## interstitial O near the interface of amorphous Al2O3 on amorphous In3GaZn2O8, 2.9 Å into the amorphous Al2O3 from interface 2, bonded to 2 Al + 1 In at charge +2, bonded to 2 Al + 1 Zn at charge -2
r2SCAN meta-GGA results
remark: one site in one model; a metastable level in HSE06; the defect moves or rebonds away from this site; its depth differs with its charge; the same calculation in HSE06 missed its lab check
transition level above valence band of amorphous In3GaZn2O8 (0/-1): 0.93 eV

## nitrogen substituting for oxygen near the interface of amorphous HfO2 on amorphous In3GaZn2O8, 0.5 Å deep in the a-HfO2 layer measured from interface 1, bonded to 2 Hf, 1 In and 1 Zn
HISS results
remark: one site in one model; a metastable level in HSE06; not converged with the cell's size; the same calculation in HSE06 missed its lab check
transition level above valence band of amorphous In3GaZn2O8 (+2/-1): 1.78 eV